First-principles data

## Ni9Sc2Sr (space group R-3m)
DFT (r2SCAN) results
Sc 3d orbital occupancy per atom: 1.9
band center ε_3d − E_F of occupied Sc states: -2.38 eV
Ni 3d orbital occupancy per atom: 8.9
band center ε_3d − E_F of occupied Ni states: -1.96 eV

## NaLi2NpBr6 (space group R3)
r2SCAN+rVV10 shifted to the HSE06 gap results
direct absorption onset at α = 1 μm⁻¹: 4.90 eV
computed absorption threshold measured from the band-gap energy: 1.07 eV
direct absorption onset at α = 10 μm⁻¹: 5.13 eV
linear absorption coefficient (direct transitions, 589 nm): 0.00 per μm
ideal solar cell efficiency for a 0.5 μm thick absorber with direct absorption only: 0.0 %

## LiNiO2 (space group C2/m)
r2SCAN+U results
shear modulus: 82.9 GPa
Young modulus: 207 GPa
negative ratio of transverse to axial strain: 0.25
mass per unit volume: 4.84 g/cc
K: 132 GPa
universal anisotropic index: 0.61
lab value: LiNiO2 (layered, R-3m): density 4.8 g/cm³ (theoretical (crystallographic) density)

## Mg2BaGe2 (space group I4/mmm)
DFT (r2SCAN) results
Re ε_r at 633 nm wavelength: 11
Im(ε) at 633 nm: 18

## Ga2SiTe (space group I-42d)
GW (G0W0@r2SCAN) results
computed smallest direct gap: 1.68 eV
renormalisation factor Z at the valence-band maximum: 0.77
CBM quasiparticle weight Z: 0.78
computed E_g (with SOC): 1.43 eV
computed smallest direct gap including spin–orbit coupling (SOC): 1.54 eV

## KErW2O8 (space group C2/c)
r2SCAN shifted to the HSE06 gap results
long-wavelength index of refraction: 2.06
optical dielectric constant: 4.24
index of refraction at 589 nm: 2.11
Δn (long-wavelength limit): 0.049
birefringence at 589 nm: 0.052
Abbe number: 31

## Np2LiRb2Se6 (space group C2/m)
r2SCAN+rVV10 results
Np spin moment magnitude (with SOC): 2.63 Bohr magnetons

## Cu3Sc3Ge2Si (space group P-62m)
DFT (r2SCAN) results
electric field gradient V_zz at Sc: 1.61 ×10²¹ V/m²
η_Q(Sc): 0.90
magnitude of the Sc quadrupole coupling constant: 8.55 MHz
highest nuclear quadrupole resonance frequency of scandium: 1.67 MHz
electric field gradient V_zz at Cu: -0.12 ×10²¹ V/m²
η_Q(Cu): 0.74

## Ni4Pd5Cu (space group P4/mmm)
DFT (r2SCAN) results
saturation magnetic polarisation J_s: 0.45 T
spin polarisation P(E_F): -74 %

## LiIr5Be6 (space group Immm)
DFT (r2SCAN) results
plasma frequency ω_p: 5.54 eV
RMS Fermi velocity: 6.71 ×10⁵ m/s
ρ_0λ product: 11.6 ×10⁻¹⁶ Ω m²
minimum plasma frequency: 4.72 eV
highest plasma frequency ω_p in any direction: 6.52 eV
ρ_0λ along the best axis: 8.86 ×10⁻¹⁶ Ω m²

## AlVZr (space group Amm2)
DFT (r2SCAN) results
plasma frequency ω_p: 1.41 eV
RMS Fermi velocity: 1.35 ×10⁵ m/s
ρ_0λ product: 36.5 ×10⁻¹⁶ Ω m²
minimum plasma frequency: 1.18 eV
highest plasma frequency ω_p in any direction: 1.73 eV
ρ_0λ along the best axis: 25.6 ×10⁻¹⁶ Ω m²

## Ni2P3O10 (space group P21/m)
r2SCAN+U results
hole effective mass along b: 3.1 m0
hole eff. mass (19° from c): 37 m0

## TlBa2PuO6 (space group C2/m)
DFT (r2SCAN) results
Pu–O nearest-neighbor distance: 2.00 Å
Tl–O nearest-neighbor distance: 2.64 Å
Ba–O nearest-neighbor distance: 2.67 Å

## KTlB2Br8 (space group R-3)
r2SCAN+rVV10 results
effective mass of electrons in the (001) plane: 1.7 m0
electron effective mass along the c axis: 6.6 m0

## Y2PdGe6 (space group Amm2)
DFT (r2SCAN) results
perceptual lightness L*: 81
a* coordinate in CIELAB color space: 0.00
CIELAB b*: 3
C* value in CIELAB color space: 3

## cobalt(II) chromate (space group Pnma)
r2SCAN+U results
electron effective mass along the b axis: 2.0 m0
electron effective mass along the c axis: 5.2 m0